Within r2SCAN+rVV10, Pb2SSe (space group P4/nmm) (+2.25% [100]/[001] shear strain) is found to have an energy relative to the unstrained cell of 0.815 meV/atom and a shear stress of 0.421 GPa.
Within GFN1-xTB (tight binding), WMoS3Se (space group P3m1) (+1.6% biaxial strain in the (0001) plane, other dimensions held) (remark: doubtful: it relaxed to a cell whose proportions differ from the given one's by over 8%) is found to have an energy relative to the unstrained cell of 5.630 meV/atom and a mean in-plane stress, positive in tension of 3.065 GPa.
Within PET-OMat-S (machine-learned potential), InSn5 (space group F222) (ε_biax = -2% in the (001) plane) is found to have an energy relative to the unstrained cell of 5.421 meV/atom and a mean in-plane stress, positive in tension of -1.606 GPa.
CoNi2Cu4 (space group Imm2) (under uniaxial strain of +0.75% in the [010] direction) was studied in MACE-MPA-0 (machine-learned potential), where its energy relative to the unstrained cell equals 0.205 meV/atom and its uniaxial stress, positive in tension equals 0.772 GPa.
Within PET-OMAD-S (machine-learned potential), Zr2PtNi (space group Amm2) (ε_biax = +0.75% in the (001) plane) is found to have an energy relative to the unstrained cell of 1.111 meV/atom and a mean in-plane stress, positive in tension of 1.322 GPa.
Within MACE-MPA-0 (machine-learned potential), GeSi3O8 (space group C2) (ε_biax = +0.8% in the (001) plane) is found to have an energy relative to the unstrained cell of 0.355 meV/atom and a mean in-plane stress, positive in tension of 0.452 GPa.
BiRuO3 (space group R3c) (ε_biax = +1% in the (11-20) plane) was studied in MACE-MPA-0 (machine-learned potential), where its energy relative to the unstrained cell equals 0.868 meV/atom and its mean in-plane stress, positive in tension equals 1.055 GPa.
Within PET-OMAD-S (machine-learned potential), Nb2O5 (space group Cmmm) (+1% uniaxial strain along [001]) is found to have an energy relative to the unstrained cell of 2.622 meV/atom and a uniaxial stress, positive in tension of 6.031 GPa.
Ruddlesden–Popper Sr3Ir2O7 (space group Ccce) (+2% strain along the [100] axis, no transverse cell relaxation) was studied in DFT (PBEsol), where its energy relative to the unstrained cell equals 3.197 meV/atom and its uniaxial stress, positive in tension equals 3.908 GPa.
Mg2CdZnO4 (space group P4mm) (+1.6% strain along the [110] axis, no transverse cell relaxation) was studied in PW91, where its energy relative to the unstrained cell equals 1.938 meV/atom and its uniaxial stress, positive in tension equals 3.655 GPa.
Within GFN1-xTB (tight binding), Ga2Al3P3As2 (space group Cm) (ε_biax = -1.5% in the (100) plane) is found to have an energy relative to the unstrained cell of 4.096 meV/atom and a mean in-plane stress, positive in tension of -2.027 GPa.
cubic perovskite CsCdCl3 (ε_biax = +3% in the (001) plane) was studied in DFT (PBE), where its energy relative to the unstrained cell equals 8.583 meV/atom and its mean in-plane stress, positive in tension equals 1.421 GPa.
Zn4S3Se (space group P3m1) ((0001) in-plane biaxial strain of +2%, no out-of-plane cell relaxation) was studied in Stillinger-Weber (force field), where its energy relative to the unstrained cell equals 9.193 meV/atom and its mean in-plane stress, positive in tension equals 3.503 GPa.
A sheet of ScTeCl (uniaxial strain of -1% parallel to the shortest primitive vector) was studied in PET-OMAD-S (machine-learned potential), where its energy relative to the unstrained cell equals 0.205 meV/atom and its uniaxial stress, positive in tension equals -0.141 N/m.
Cd6S3Se2Te (space group P3m1) (+0.75% biaxial strain in the (0001) plane) was studied in DFT (PBE), where its energy relative to the unstrained cell equals 0.655 meV/atom and its mean in-plane stress, positive in tension equals 0.571 GPa.
Pt3Pd5Si8 (space group Pm) (+3.6% shear strain between [001] and [010]) was studied in SevenNet-l3i5 (machine-learned potential), where its energy relative to the unstrained cell equals 2.102 meV/atom and its shear stress equals 1.223 GPa.
Within PET-OMat-S (machine-learned potential), MgZnO2 (space group P-4m2) ((110) in-plane biaxial strain of -2.4%, no out-of-plane cell relaxation) is found to have an energy relative to the unstrained cell of 11.88 meV/atom and a mean in-plane stress, positive in tension of -6.758 GPa.
Mg3CdZn4O8 (space group Pm) (ε_biax = -1.2% in the (001) plane) was studied in DFT (r2SCAN), where its energy relative to the unstrained cell equals 1.894 meV/atom and its mean in-plane stress, positive in tension equals -2.084 GPa.
Within DFT (PBE), Si7C3 (space group R3m) ((0001) in-plane biaxial strain of +1.5%, no out-of-plane cell relaxation) (remark: doubtful) is found to have an energy relative to the unstrained cell of 4.442 meV/atom.
MnFe5 (space group P2/m) (ε_biax = -1% in the (010) plane) was studied in MEAM (force field), where its energy relative to the unstrained cell equals 2.552 meV/atom and its mean in-plane stress, positive in tension equals -3.522 GPa.
wurtzite ZnSe (space group P63mc) (+0.75% biaxial strain in the (0001) plane) was studied in PET-MAD-S 1.6 (machine-learned potential), where its energy relative to the unstrained cell equals 0.967 meV/atom and its mean in-plane stress, positive in tension equals 0.900 GPa.
Within PET-MAD-S 1.6 (machine-learned potential), Ti2C (space group Fd-3m) (+1.6% biaxial strain in the (110) plane) is found to have an energy relative to the unstrained cell of 6.381 meV/atom and a mean in-plane stress, positive in tension of 4.693 GPa.
Within PET-OMAD-S (machine-learned potential), cubic WO3 (ε_biax = -1% in the (001) plane) is found to have an energy relative to the unstrained cell of 5.798 meV/atom and a mean in-plane stress, positive in tension of -6.932 GPa.
Within PBEsol+D3(BJ), KLuS2 (space group R-3m) (ε_biax = +3% in the (10-10) plane) is found to have an energy relative to the unstrained cell of 13.81 meV/atom and a mean in-plane stress, positive in tension of 3.071 GPa.
Within PET-OMat-S (machine-learned potential), 21R-SiC ((10-10) in-plane biaxial strain of +1.6%, no out-of-plane cell relaxation) is found to have an energy relative to the unstrained cell of 8.857 meV/atom and a mean in-plane stress, positive in tension of 8.167 GPa.
Within MACE-MPA-0 (machine-learned potential), cubic K2SiF6 (space group Fm-3m) (under uniaxial strain of +1.5% in the [111] direction) is found to have an energy relative to the unstrained cell of 0.249 meV/atom and a uniaxial stress, positive in tension of 0.326 GPa.
AlB2N3 (space group Cmc2_1) (+3.6% [010]/[001] shear strain) was studied in PET-OMat-S (machine-learned potential), where its energy relative to the unstrained cell equals 7.164 meV/atom and its shear stress equals 8.642 GPa.
Cd3ZnSSe3 (space group Cm) ((001) in-plane biaxial strain of +3%, no out-of-plane cell relaxation) was studied in Stillinger-Weber (force field), where its energy relative to the unstrained cell equals 19.87 meV/atom and its mean in-plane stress, positive in tension equals 3.930 GPa.
CoCuAl (space group F-43m) (+1.5% biaxial strain in the (111) plane, other dimensions held) was studied in EAM (force field), where its energy relative to the unstrained cell equals 4.864 meV/atom and its mean in-plane stress, positive in tension equals 3.296 GPa.
Within PET-OMAD-S (machine-learned potential), MoPt2Si3 (space group Pmc2_1) (ε_biax = +1% in the (001) plane) is found to have an energy relative to the unstrained cell of 3.419 meV/atom and a mean in-plane stress, positive in tension of 3.679 GPa.
ZrGeSi4N8 (space group R3m) (ε_biax = +2% in the (11-20) plane) was studied in SevenNet-l3i5+D3(BJ) (machine-learned potential), where its energy relative to the unstrained cell equals 10.97 meV/atom and its mean in-plane stress, positive in tension equals 8.852 GPa.
GaAlP2 (space group P3m1) (under uniaxial strain of +2% in the [1-100] direction) was studied in PET-OMAD-S (machine-learned potential), where its energy relative to the unstrained cell equals 2.785 meV/atom and its uniaxial stress, positive in tension equals 2.257 GPa.